vdW-DF2 predicts that Mo(NMe2)4 adsorbed on bare TiN(100) (coverage 0.86 per nm², intact) has a shortest bond from adsorbate Mo to surface Ti of 2.73 Å.